CaIrN (P42/mmc); hybrid DFT (HSE06); theoretical bandgap: 0.00 eV
yttrium nickel platinum arsenide (Y$_{2}$Ni$_{3}$PtAs$_{4}$) (P$\bar{4}$m2); hybrid DFT (HSE06); theoretical bandgap: 0.00 eV
potassium scandium neptunium telluride (K$_{3}$Sc$_{3}$NpTe$_{8}$) (R$\bar{3}$m); hybrid DFT (HSE06); theoretical bandgap: 1.15 eV
PbSiSe$_{3}$ (C2/m); r²SCAN+rVV10; theoretical bandgap: 1.80 eV
KMoO(P2O7) (P21/c); hybrid DFT (HSE06); theoretical bandgap: 3.23 eV
Rb$_{5}$OBr (C2/c); r²SCAN+rVV10; theoretical bandgap: 0.00 eV
aluminum arsenide (AlAs) (P4$_{2}$/mnm); hybrid DFT (HSE06); theoretical bandgap: 2.06 eV; vs observed: AlAs (F-43m): band gap = 2.16 eV (298 K)
CuCd2GaS4 (Cm); hybrid DFT (HSE06); theoretical bandgap: 1.14 eV
C$_{8}$H$_{11}$Cl$_{2}$N$_{3}$O$_{4}$ (P$\bar{1}$); hybrid DFT (HSE06); theoretical bandgap: 4.79 eV
C$_{7}$H$_{3}$N$_{3}$O$_{4}$ (Pbcn); hybrid DFT (HSE06); theoretical bandgap: 3.36 eV
CsNa2TaO4 (I-42m); hybrid DFT (HSE06); theoretical bandgap: 5.31 eV
Sc$_{3}$Zr$_{2}$Fe$_{2}$ intermetallic (C2/m); DFT (r2SCAN); theoretical bandgap: 0.00 eV
CsAuTl intermetallic (P2$_{1}$/c); hybrid DFT (HSE06); theoretical bandgap: 0.00 eV
C$_{13}$H$_{7}$Cl$_{2}$F$_{4}$Hg$_{2}$NO$_{2}$ (P2$_{1}$); r²SCAN+rVV10; theoretical bandgap: 2.72 eV
Hf$_{3}$O$_{3}$N$_{2}$ (Cm); GW (G0W0 from r²SCAN); theoretical bandgap: 4.81 eV
Rb3PaU2Te6 (C2/m); r²SCAN+rVV10; theoretical bandgap: 0.00 eV
AlZn$_{2}$Pt$_{2}$NiZr$_{3}$ (Amm2); DFT (r2SCAN); theoretical bandgap: 0.00 eV
lithium lanthanum neptunium oxide (Li$_{2}$LaNpO$_{6}$) (R$\bar{3}$); hybrid DFT (HSE06); theoretical bandgap: 3.19 eV
C9H20LiN3O2S (P-1); hybrid DFT (HSE06); theoretical bandgap: 5.20 eV
In$_{2}$Se$_{2}$S (C2/m); GW (G0W0 from r²SCAN); theoretical bandgap: 2.19 eV
sodium magnesium uranium selenide (Na$_{2}$MgUSe$_{4}$) (P2/m); hybrid DFT (HSE06); theoretical bandgap: 2.26 eV
AgSbSO$_{2}$F$_{6}$ (P2$_{1}$/c); hybrid DFT (HSE06); theoretical bandgap: 4.29 eV
AlCm$_{3}$S$_{6}$ (Cmc2$_{1}$); hybrid DFT (HSE06); theoretical bandgap: 3.08 eV
strontium ruthenium oxide (SrRuO$_{3}$) (P2$_{1}$/m); hybrid DFT (HSE06); theoretical bandgap: 2.46 eV; vs observed: SrRuO3 (Pnma): band gap = 0 eV (a metal, no gap)